Computed values

formula & symmetry & method & result \\
\hline
cubic thallium perrhenate & No. 198 & HSE06 hybrid DFT & theoretical Eg^dir 4.92 eV \\
trigonal W2B7 & No. 164 & r2SCAN meta-GGA & total magnetic moment per atom 0.00 μB per atom \\